First-principles data

TiNi(100) (space group Pnma), 10.2 Å thick film; DFT-PBEsol; surface energy: 2.40 J m-2
ordered Zr0.5Ti0.5WSi4 (space group C222), neutral zirconium antisite on the tungsten site, 24-atom host supercell, chemical potentials taken from the elemental phases; MS2 (remark: doubtful: it includes the strain energy of another functional's geometry); E_f: -0.79 eV
Sc3S4 (space group Cmmm), phosphorus on the sulfur site (4-fold site), 12.5% P-doped; BEEF-vdW; density of states N(E) averaged over approximately E_F ± 0.4 eV: 0.203 states/eV per atom
Ta3Nb4N7 (space group P3m1); r²SCAN+SOC; formation enthalpy: -1.33 eV/atom